NiPt (Pmmn); DFT-r2SCAN; magnetic moment 0.6 μ_B/atom [observed: NiPt (disordered, Fm-3m): saturation moment per atom 0.25 μB (disordered, vibrating sample magnetometer)]